formation of [AlF6]³⁻ and H2O from [AlF5(H2O)]²⁻ and F⁻ in aqueous solution by ωB97M-V/SMD//B3LYP-D4 with no outer waters (remark: this method missed its lab check; the method's mean absolute error on like measurements is 8.1 log units) -> log10 of the stability constant at 25 °C 5.4, standard Gibbs free energy change for the reaction at 25 °C -30.9 kJ/mol
complexation reaction [ZnCl(H2O)5]⁺ + Cl⁻ → [ZnCl2(H2O)2] + 3 H2O in water by ωB97M-V/SMD//B3LYP-D4 with no outer waters (remark: this method missed its lab check; the method's mean absolute error on like measurements is 8.1 log units) -> log10 of the stability constant at 25 °C 10.2, standard Gibbs free energy change for the reaction at 25 °C -58.5 kJ/mol
the aqueous equilibrium [Ru(NH2OH)(H2O)5]³⁺ + NH2OH ⇌ [Ru(NH2OH)2(H2O)4]³⁺ + H2O, ligand, in any protonation state: hydroxylamine by r2SCAN-D4/SMD//B3LYP-D4 with 12 explicit outer waters (remark: the same calculation in ωB97M-V/SMD missed its lab check; the method's mean absolute error on like measurements is 1.9 log units) -> log10 of the stability constant at 25 °C 8.8
the aqueous equilibrium [Ru(H2O)6]²⁺ + C6H4N3⁻ ⇌ [Ru(C6H4N3)(H2O)5]⁺ + H2O, ligand, in any protonation state: benzotriazole by ωB97M-V/C-PCM//B3LYP-D4 with no outer waters (remark: the same calculation in ωB97M-V/SMD missed its lab check) -> log10 of the stability constant at 25 °C 17.5
the aqueous equilibrium [Au(H2O)2]⁺ + C2H8N2 ⇌ [Au(C2H9N2)(OH)]⁺ + H2O, ligand, in any protonation state: ethylenediamine by ωB97M-V/SMD//B3LYP-D4 with 12 explicit outer waters plus a DLPNO-CCSD(T) correction found without them (remark: the same calculation in ωB97M-V/SMD missed its lab check; the method's mean absolute error on like measurements is 2.3 log units; a structure keeps a stray imaginary mode) -> log10 of the stability constant at 25 °C 19.6
ligand-exchange equilibrium [Al(H2O)6]³⁺ + C5HF6O2⁻ ⇄ [Al(C5HF6O2)(H2O)4]²⁺ + 2 H2O in aqueous medium, ligand, in any protonation state: hexafluoroacetylacetonate by ωB97M-V/SMD//B3LYP-D4 with no outer waters (remark: this method missed its lab check; the method's mean absolute error on like measurements is 8.1 log units) -> log10 of the stability constant at 25 °C 10.0, standard Gibbs free energy change for the reaction at 25 °C -57.2 kJ/mol
reaction [Co(H2O)6]²⁺ + C3H6NO3⁻ ⇌ [Co(C3H6NO3)(H2O)4]⁺ + 2 H2O in aqueous solution, ligand, in any protonation state: L-serinate by PBE0-D3(BJ)/SMD//B3LYP-D4 with no outer waters (remark: the same calculation in ωB97M-V/SMD missed its lab check; the method's mean absolute error on like measurements is 8.8 log units) -> log10 of the stability constant at 25 °C 13.9
the aqueous equilibrium [Au(H2O)4]³⁺ + C3H2O4²⁻ ⇌ [Au(C3H3O4)(OH)(H2O)2]⁺ + H2O, ligand, in any protonation state: malonate by r2SCAN-D4/SMD//B3LYP-D4 with no outer waters (remark: the same calculation in ωB97M-V/SMD missed its lab check; the method's mean absolute error on like measurements is 8.8 log units) -> log10 of the stability constant at 25 °C 45.9
aqueous complexation reaction [In(H2O)6]3+ + C7H6N2 = [In(C7H6N2)(H2O)5]3+ + H2O, ligand, in any protonation state: benzimidazole by ωB97M-V/SMD//B3LYP-D4 with no outer waters (remark: this method missed its lab check; the method's mean absolute error on like measurements is 8.1 log units) -> log10 of the stability constant at 25 °C 5.0, standard Gibbs free energy change for the reaction at 25 °C -28.5 kJ/mol
reaction of [Ni(NH3)4(H2O)2]²⁺ with NH3 in water to give [Ni(NH3)5(H2O)]²⁺ and H2O by PBE0-D3(BJ)/SMD//B3LYP-D4 with no outer waters (remark: the same calculation in ωB97M-V/SMD missed its lab check; the method's mean absolute error on like measurements is 8.8 log units) -> log10 of the stability constant at 25 °C 3.7
the aqueous equilibrium [SbCl3(H2O)] + Cl⁻ ⇌ [SbCl4(H2O)]⁻ by ωB97M-V/SMD//B3LYP-D4 with 12 explicit outer waters plus a DLPNO-CCSD(T) correction found without them (remark: the same calculation in ωB97M-V/SMD missed its lab check; the method's mean absolute error on like measurements is 2.3 log units) -> log10 of the stability constant at 25 °C 0.5
uptake of dissolved C2H3N by the aqueous [Cu(H2O)4]⁺ cation to form [Cu(C2H3N)(H2O)3]⁺ with loss of one H2O, ligand, in any protonation state: acetonitrile by ωB97M-V/C-PCM//B3LYP-D4 with no outer waters (remark: the same calculation in ωB97M-V/SMD missed its lab check) -> log10 of the stability constant at 25 °C 3.1